Simulation summary

Fe3La4O12 in P-1; r2SCAN+U; cell volume per atom: 12.5 A^3/atom